Simulation summary

crystal; system; functional; remark; ν̃_harm of the band's lowest-wavenumber component [cm^-1]; max. harmonic freq. in the band [cm^-1]
α-cristobalite SiO2(101) with 4.9 single silanols per nm²; "band of the O-H stretch of weakly hydrogen-bonded OH bonded to Si (the lower in wavenumber of 2 such; 3 modes per cell) at the reacting site before the step O-SiMe3* + AlCl3 → O-AlCl2* + SiMe3Cl (earlier: SiMe3(NMe2) binds at O-H and loses NMe2 as HNMe2), 1.6 nm² cell"; r²SCAN+rVV10; such values missed their lab check in r2SCAN+rVV10; 3689; 3697